Simulation summary

non-crystalline Sn–In–Ga–Zn–O (20.8 at.% Sn, 7.3 at.% In, 5.1 at.% Ga, 3.3 at.% Zn and 63.5 at.% O) was studied in r2SCAN+rVV10 (remark: a learned potential made the glass), where its phonon heat capacity Cv(100 K) in the harmonic approximation equals 0.163 J/(g K), its phonon heat capacity Cv(150 K) in the harmonic approximation equals 0.244 J/(g K), its phonon heat capacity Cv(200 K) in the harmonic approximation equals 0.307 J/(g K), its phonon heat capacity Cv(250 K) in the harmonic approximation equals 0.354 J/(g K), its phonon heat capacity Cv(300 K) in the harmonic approximation equals 0.388 J/(g K) and its phonon heat capacity Cv(400 K) in the harmonic approximation equals 0.432 J/(g K).